Computed values

* Ba2ZnBi2 (space group Ibam): r2SCAN meta-GGA E_f -0.94 eV per atom
* (100)-oriented V6Mo surface (space group C2/m), film thickness 4.4 Å: HSE06 hybrid DFT E_vac − EF 3.76 eV
* (100)-oriented TaMnPt2 surface (space group I4/mmm), film thickness 7.7 Å: HSE06 hybrid DFT net magnetic moment μ 0.91 μB/atom
* TiVO3 (space group P1): DFT (PBEsol) (remark: not the ground state) average DOS within approximately ±0.4 eV of the Fermi level 0.513 states/eV per atom, spin polarisation of the electronic states near the Fermi level 21.59 %, highest spin magnetic moment among all atomic sites 1.176 μB
* Au7Bi (space group Fm-3m), tin dopant on a bismuth site (Sn_Bi), site fraction 1/4: DFT (PBEsol) (remark: doubtful) ΔE_sub -0.80 eV
* SrNiCu2Ga4 (space group R-3m), cobalt dopant on a nickel site (Co_Ni), site fraction 1/4: SG4 average DOS within approximately ±0.4 eV of the Fermi level 0.390 states/eV per atom
* SnSi3 (space group P-4m2), neutral Si vacancy (next to 2 Si and 2 Sn), 32-atom cell, Si-rich: r2SCAN meta-GGA formation energy 1.97 eV
* Zn6S5Se (space group C222): HISS calculated E_gap 3.68 eV
* Ca4HfPtO8 (space group P2/m): evGW0@r2SCAN calculated E_gap 3.60 eV
* HfMoSb4 (space group Cm), As substituting for Sb (next to 3 Hf and 2 Mo), 1 in 32: rev-vdW-DF2 (remark: doubtful: it includes the strain energy of another functional's geometry) ΔE_sub -0.29 eV
* BaOsF6 (space group R-3): r2SCAN meta-GGA highest spin magnetic moment among all atomic sites 1.214 μB
* (10-10)-oriented BaO surface (space group P6_3/mmc), film thickness 3.9 Å: HSEsol ionisation energy 3.76 eV [expt.: BaO (Fm-3m): ionisation energy 5 eV (photoemission threshold)]